First-principles data

orthorhombic CN₄Si₂ in Aea2, #41, ruthenium on the silicon site by DD-RSH-CAM (remark: a charge may not be stable; a further charge may be stable; the carriers may be the host's own) → highest stable defect charge state 2 e, lowest stable charge state -4 e
cubic ordered AlSb₀.₇₅As₀.₂₅ in P4̄3m, #215, selenium on the arsenic site, atomically ordered alloy by DD-RSH-CAM (remark: a further charge may be stable; this method missed its lab check) → highest stable defect charge state 1 e, lowest stable charge state 0.00 e